Simulation summary

Al4CuRu (space group P4/nmm, #129), (1 0 0) face, 4.1 Å film by DFT-PBE → density of states within about 0.2 eV of the Fermi level 0.604 states/eV per atom
Fe2CoO3 (space group I4/mmm), (001) surface, 19.0 Å film by DFT-PBEsol (remark: doubtful) → density of states within about 0.2 eV of the Fermi level 0.765 states/eV per atom, spin polarisation near the Fermi level -90.10 %
ordered TiSi0.5Ge0.5 (space group C2/m, #12), (0 1 0) face, 5.4 Å film by PW91 → density of states within about 0.2 eV of the Fermi level 0.858 states/eV per atom
molybdenum digermanide (MoGe2), slab model of the (001) surface, about 8 Å thick, with Al for the outermost Ge by DFT-PBE → density of states within about 0.2 eV of the Fermi level 0.846 states/eV per atom
AuCuSn2, (010) film, about 11 Å thick ({0001} on the underlying hexagonal axes), with Pb for the outermost Sn by DFT-PBE → density of states within about 0.2 eV of the Fermi level 0.543 states/eV per atom
B33 NiZr (space group Cmcm, #63), (0 1 0) face, 4.9 Å film by DFT-PBEsol → density of states within about 0.2 eV of the Fermi level 1.021 states/eV per atom
anti-NiAs-type niobium nitride, (10-10) face, 5.2 Å film by DFT-PBEsol → density of states within about 0.2 eV of the Fermi level 0.771 states/eV per atom
Ni2Al5 (space group R-3m), (11-20) surface, 5.6 Å film by revPBE (remark: doubtful) → density of states within about 0.2 eV of the Fermi level 0.621 states/eV per atom
body-centered cubic potassium, (1 1 0) face, 18.7 Å film by DFT-r2SCAN → density of states within about 0.2 eV of the Fermi level 0.827 states/eV per atom
palladium (Pd) by DFT-r2SCAN → density of states within about 0.2 eV of the Fermi level 2.062 states/eV per atom, mean Fermi velocity 2.884 10⁵ m/s
L21 FeRu2Si by DFT-PBEsol → density of states within about 0.2 eV of the Fermi level 0.667 states/eV per atom, mean Fermi velocity 3.315 10⁵ m/s, spin polarisation near the Fermi level 50.74 %, largest spin moment on one atom 2.877 μB; vs experiment: ordered moment = 3.7 μB (Heusler, L21/B2, for Fe, 4.2 K)
MnFe2Ni3 (space group Pmmm) by DFT-PBEsol → density of states within about 0.2 eV of the Fermi level 1.037 states/eV per atom, spin polarisation near the Fermi level 25.10 %, largest spin moment on one atom 2.511 μB
CoCu2Ni (space group I-4m2, #119) by DFT-PBEsol → density of states within about 0.2 eV of the Fermi level 1.245 states/eV per atom, mean Fermi velocity 2.120 10⁵ m/s, spin polarisation near the Fermi level -72.06 %, largest spin moment on one atom 1.518 μB
orthorhombic copper germanium selenide, (1 0 0) face, 6.0 Å film by DFT-PBEsol → density of states within about 0.2 eV of the Fermi level 0.478 states/eV per atom
indium (In), slab model of the (0001) surface, about 14 Å thick by DFT-r2SCAN → density of states within about 0.2 eV of the Fermi level 0.545 states/eV per atom
PtSe2Te2Ti (space group P3m1, #156) by DFT-PBE → density of states within about 0.2 eV of the Fermi level 0.365 states/eV per atom
FeBC (space group P63mc), (10-10) surface, 9.4 Å film by DFT (LDA) → density of states within about 0.2 eV of the Fermi level 0.632 states/eV per atom, spin polarisation near the Fermi level -47.02 %, largest spin moment on one atom 2.433 μB
hcp cobalt (space group P63/mmc, #194), (10-10) face, 6.4 Å film by DFT-PBEsol → density of states within about 0.2 eV of the Fermi level 0.920 states/eV per atom, spin polarisation near the Fermi level -69.43 %, largest spin moment on one atom 1.818 μB
CoNiSi4 (space group R-3m, #166), (11-20) face, 5.6 Å film by DFT (LDA) (remark: doubtful) → density of states within about 0.2 eV of the Fermi level 0.560 states/eV per atom
rock salt vanadium carbide, (0 0 1) face, 14.6 Å film by DFT-PBE → density of states within about 0.2 eV of the Fermi level 0.598 states/eV per atom
AlCo2Ta (space group P4/mmm, #123), (1 1 0) face, 3.9 Å film by DFT-r2SCAN → density of states within about 0.2 eV of the Fermi level 0.964 states/eV per atom
hcp Sr (space group P63/mmc), (10-10) surface, 10.8 Å film by DFT-r2SCAN (remark: doubtful) → density of states within about 0.2 eV of the Fermi level 1.338 states/eV per atom
vanadium dioxide (VO2), slab model of the (100) surface, about 9 Å thick, with S for the outermost O by optB86b-vdW → density of states within about 0.2 eV of the Fermi level 0.401 states/eV per atom, spin polarisation near the Fermi level 80.06 %, largest spin moment on one atom 1.405 μB
Ta3Ti (space group Fm-3m, #225) by optB88-vdW → density of states within about 0.2 eV of the Fermi level 1.751 states/eV per atom, mean Fermi velocity 4.228 10⁵ m/s
Co2NiSi6 (space group P-3m1, #164), (11-20) face, 5.7 Å film by DFT (LDA) → density of states within about 0.2 eV of the Fermi level 0.528 states/eV per atom
CdPt2Sn (space group P-6m2, #187) by DFT-r2SCAN → density of states within about 0.2 eV of the Fermi level 0.344 states/eV per atom, mean Fermi velocity 8.293 10⁵ m/s
BCo2PW2 (space group Pmn21, #31), (0 1 0) face, 17.5 Å film by PW91 → density of states within about 0.2 eV of the Fermi level 0.753 states/eV per atom
ordered Hf0.5Zr0.5 (space group R-3m, #166), (10-10) face, 6.3 Å film by DFT-PBEsol → density of states within about 0.2 eV of the Fermi level 1.257 states/eV per atom
Si4TiV (space group F222, #22) by DFT-PBE → density of states within about 0.2 eV of the Fermi level 0.338 states/eV per atom
ordered Hf0.5Ti0.5N (space group C2/m, #12), (0 1 0) face, 7.7 Å film by DFT-PBE → density of states within about 0.2 eV of the Fermi level 0.539 states/eV per atom
rock-salt YSb (space group Fm-3m), (001) surface, 9.2 Å film by DFT-PBE → density of states within about 0.2 eV of the Fermi level 0.137 states/eV per atom
ordered W0.5Mo0.5STe (space group Pm, #6), free-standing 2D crystal, 1 layer by DFT (LDA) → density of states within about 0.2 eV of the Fermi level 0.346 states/eV per atom